Task: estimate the r2SCAN meta-GGA result for O4 Ru1 Zr1 in P2/c.
Answer: net magnetic moment 0.00 μB/atom

Task: estimate the r2SCAN meta-GGA result for La1 O24 Sr7 Ti2 V6 in Amm2.
Answer: net magnetic moment 0.17 μB/atom

Task: estimate the r2SCAN meta-GGA result for half-Heusler LiInGe in F-43m.
Answer: net magnetic moment 0.00 μB/atom

Task: estimate the HSE06 hybrid DFT result for Cs2 Fe1 Ni1 O4 in P-1.
Answer: net magnetic moment 0.00 μB/atom